DFT results

According to revPBE, a (11-20)-oriented surface of Ga4AlP5 (#160) (slab thickness = 7.6 Å) has an E_vac − E_VBM of 5.20 eV.
According to DFT-LDA, a thin (11-20)-oriented layer of nickel (Ni) (around 8 angstroms thick, outermost nickel swapped out for cobalt) has an electronic density of states near the Fermi level (within about 0.2 eV) of 1.679 states/eV per atom, a spin polarization ratio near the Fermi energy of -79.63 % and a max. atomic spin moment m_s of 1.868 μ_B.
At the DFT-LDA level, AlIn2GaAsP3 (#8) (remark: doubtful: it includes the strain energy of another functional's geometry) shows an alloy formation enthalpy from the P-42m parent compounds AlIn2GaAs4 and AlIn2GaP4 of 4.538 meV/atom.
According to DFT (PBE), Cl at the B position in ZrTaB2 (#166) (12.5% Cl-doped) has an a of 3.388 Å, a length of lattice vector c of 16.63 Å, an average distance from the impurity site to the 6 nearest atoms of 2.511 Å and a relative change in volume per atom of 3.420 %.